First-principles data

PET-OMAD-S (machine-learned potential) predicts that BaO [P63/mmc] has a volume per atom of 24.4 Å³/atom.

RPA@r²SCAN gives cubic ScSeCl [F-43m] a formation energy from the elements of -1.80 eV/atom.

DFT-HSE06 predicts that tetragonal Rb2KTeH [P4/mmm] (under uniaxial strain of +3% in the [100] direction) has a calculated smallest direct gap of 3.317 eV.

DFT-HSE06 gives monoclinic Au2AgSn [Pm] (remark: doubtful: it includes the strain energy of another functional's geometry) a formation energy from the elements of -0.03 eV/atom.

PET-OMat-S (machine-learned potential) gives monoclinic MnFe2Co3Si6 [C2/m] an incompressibility of 218 GPa.

DFT-r2SCAN predicts that monoclinic Ti3CN2 [Cm] has a density of 5.057 g cm⁻³, a ⟨d_NN⟩ of 2.130 Å, an a of 7.378 Å, a b lattice parameter of 2.940 Å, a c lattice constant of 5.770 Å and a ∠(a, c) of the conventional cell of 105.5 °.

WC predicts that BaCuTe2 [I-4m2] has a volume per atom of 29.2 Å³/atom.

rev-vdW-DF2 predicts that tetragonal Si2Al [P4/mmm] has a DOS near E_F (about ±0.2 eV) of 0.404 states/eV per atom and an average band velocity magnitude at E_F of 10.13 10⁵ m/s.